We ran HSEsol on Ba2Ca2SbBiS [I4mm] and found that its computed band-gap energy is 1.0 eV. We ran HSE12 on Ca2LaCu4Ga2 [C2/m] and found that its computed band-gap energy is 0.0 eV. When Sr4Ru2CoNiSi4 [I-42m] is calculated with HSE06, the computed band-gap energy is 0.0 eV. We ran PBEsol on the (100) surface of CoPt2Cu4 [Immm] (4.0 Å film) and found that its computed band-gap energy is 0.0 eV. We ran LDA on Ga3Al2As5 [C2/m] and found that its computed band-gap energy is 0.0 eV. When Al0.40Ga0.60As (alloy, F-43m) is measured, the band gap is 1.92 eV (film, 296 K, band-edge photoluminescence peak energy, composition by AES). When the (100) surface of LaRuSn3 [I4mm] (film thickness 9.5 Å) is calculated with HSE06, the computed band-gap energy is 0.0 eV. In experiments on bulk LaRuSn3 (Pr3Rh4Sn13 type, Pm-3n), the band gap is 0 eV (a metal, no gap). When the (101) surface of BaZnSe2 [P42/m] (12.8 Å film) is calculated with HSE06, the computed band-gap energy is 2.9 eV. When the (100) surface of K2CdSnS4 [C2] (film thickness 14.2 Å) is calculated with HISS, the computed band-gap energy is 3.4 eV. Experimentally, bulk K2CdSnS4 (monoclinic) has a band gap of 2.2 eV.